We ran DFT-HSE06 on Al3 Au1 Ge2 In3 (#189) (-1.2% biaxial strain parallel to (10-10)) and found that its energy relative to the unstrained cell is 1.486 meV/atom and its mean in-plane stress, positive in tension is -0.974 GPa. We ran PET-OMat-S (machine-learned potential) on Mo1 Ni7 (#187) (+0.5% biaxial strain parallel to (0001)) and found that its energy relative to the unstrained cell is 0.691 meV/atom and its mean in-plane stress, positive in tension is 1.934 GPa. When La4 P1 Se3 (#139) (+1.5% biaxial strain parallel to (001)) is calculated with PET-MAD-S 1.6 (machine-learned potential), the energy relative to the unstrained cell is 7.015 meV/atom and the mean in-plane stress, positive in tension is 2.556 GPa. When C4 Cl4 S3 (#2) ((001)-plane biaxial strain: +1.5%, cell clamped out of plane) is calculated with rVV10, the energy relative to the unstrained cell is 0.870 meV/atom and the mean in-plane stress, positive in tension is 0.439 GPa. When Hf3Zr3PdSb2 (P-62m) (+1.5% biaxial strain in the (0001) plane) is calculated with DFT-r2SCAN (remark: doubtful), the energy relative to the unstrained cell is 6.934 meV/atom. We ran PET-OMat-S (machine-learned potential) on Co6 P4 Zr1 (#187) ((10-10)-plane biaxial strain: +2.4%, cell clamped out of plane) and found that its energy relative to the unstrained cell is 18.68 meV/atom and its mean in-plane stress, positive in tension is 10.21 GPa. We ran PET-OMat-S (machine-learned potential) on Se4 Ti3 (#12) (under uniaxial strain of -0.75% in the [001] direction) and found that its energy relative to the unstrained cell is 0.242 meV/atom and its uniaxial stress, positive in tension is -0.508 GPa. We ran r2SCAN+D3(BJ) on Hf2 S1 Se5 Ti1 (#156) (+1% biaxial strain parallel to (0001)) and found that its energy relative to the unstrained cell is 1.965 meV/atom and its mean in-plane stress, positive in tension is 1.462 GPa. We ran DFT-r2SCAN on Ca1 K2 Se2 (#164) (+1.6% biaxial strain parallel to (10-10)) and found that its energy relative to the unstrained cell is 1.565 meV/atom and its mean in-plane stress, positive in tension is 0.530 GPa. We ran PET-OMat-S (machine-learned potential) on SnGe2Si2 (Imm2) (+4.5% uniaxial strain along [100], other dimensions held) and found that its energy relative to the unstrained cell is 16.95 meV/atom and its uniaxial stress, positive in tension is 4.690 GPa. We ran BLYP on Cu1 Ga1 O6 Si2 (#146) (-1% biaxial strain parallel to (0001)) and found that its energy relative to the unstrained cell is 2.539 meV/atom and its mean in-plane stress, positive in tension is -4.322 GPa. We ran GFN1-xTB (tight binding) on C1 Si5 Sn4 (#160) (-1% biaxial strain parallel to (11-20)) and found that its energy relative to the unstrained cell is 0.720 meV/atom and its mean in-plane stress, positive in tension is -0.751 GPa. When Ti4AlN3 (P63/mmc) (+3.6% shear strain between [1-100] and [11-20]) is calculated with GFN1-xTB (tight binding), the energy relative to the unstrained cell is 3.964 meV/atom and the shear stress is 3.482 GPa. When NaSbV4O12 (P-1) (+3% biaxial strain in the (001) plane, other dimensions held) is calculated with DFT-PBEsol, the energy relative to the unstrained cell is 5.013 meV/atom and the mean in-plane stress, positive in tension is 2.077 GPa. We ran rigid-ion Morse (force field) on Ge2 O8 Ti1 Zr1 (#82) (+2.4% biaxial strain parallel to (001)) and found that its energy relative to the unstrained cell is 20.85 meV/atom and its mean in-plane stress, positive in tension is 12.65 GPa. We ran Stillinger-Weber (force field) on Cd1 S6 Zn5 (#146) (under uniaxial strain of +4.5% in the [11-20] direction) and found that its energy relative to the unstrained cell is 10.12 meV/atom and its uniaxial stress, positive in tension is 3.696 GPa. When CdMnTe2 (Cm) (-1% biaxial strain in the (001) plane) is calculated with SevenNet-0 (machine-learned potential), the energy relative to the unstrained cell is 1.006 meV/atom and the mean in-plane stress, positive in tension is -0.461 GPa. We ran PET-OMat-S (machine-learned potential) on Al5 In2 P5 Sb2 (#160) (under uniaxial strain of +3% in the [11-20] direction) and found that its energy relative to the unstrained cell is 5.622 meV/atom and its uniaxial stress, positive in tension is 2.414 GPa. When Sb4S3 (R-3m) (+1% biaxial strain in the (0001) plane) is calculated with BEEF-vdW, the energy relative to the unstrained cell is 0.962 meV/atom and the mean in-plane stress, positive in tension is 0.566 GPa. We ran MACE-MPA-0+D3(BJ) (machine-learned potential) on C₁₆H₁₀ZnN₄S₄ (#5) ((010)-plane biaxial strain: +2%, cell clamped out of plane) and found that its energy relative to the unstrained cell is 1.163 meV/atom and its mean in-plane stress, positive in tension is 0.667 GPa. We ran PET-OMat-S (machine-learned potential) on PtTe2 (P-3m1) (+1% biaxial strain in the (0001) plane) and found that its energy relative to the unstrained cell is 2.230 meV/atom and its mean in-plane stress, positive in tension is 1.373 GPa. We ran PET-OMat-S (machine-learned potential) on Nb₂AlC MAX phase (#194) ([1-100]–[11-20] shear strain: +2.4%) and found that its energy relative to the unstrained cell is 2.719 meV/atom and its shear stress is 2.494 GPa. We ran EAM (force field) on Mo3 Ti4 (#12) (+3% biaxial strain parallel to (100)) and found that its energy relative to the unstrained cell is 25.98 meV/atom and its mean in-plane stress, positive in tension is 7.943 GPa. We ran WC on PtS (P42/mmc) (+1.5% biaxial strain in the (001) plane, other dimensions held) and found that its energy relative to the unstrained cell is 6.529 meV/atom and its mean in-plane stress, positive in tension is 3.798 GPa.